Computed values

Crystal; Space group; Case; Functional; Remark; Conduction band minimum below the vacuum level [eV]
monoclinic Bi2In3SbTe9; Cm; freestanding sheet, 2-layer-thick film; r²SCAN+SOC; doubtful; 4.94
YSeF; P63/mmc; (11-20) surface, 3.9 Å film; DFT (PBEsol); -; 5.03
trigonal Ce2N2Se(11-20) slab; P-3m1; 3.9-Å-thick slab; HSE06 hybrid DFT; -; 2.54
CuAlTe2; Pm; sheet, 3 layers; r²SCAN+D3(BJ); -; 3.35